DFT results

crystal & system & functional & remark & energy of mixing from BP and AlP as such sheets [meV/atom] \\
\hline
Al$_3$BP$_4$ & ultrathin sheet & DFT (PBEsol) & doubtful: the cell and its end members may not have kept one structure & 133.5 \\
AlBP2 & sheet & SCAN & doubtful: it includes the strain energy of another functional's geometry & 221.3 \\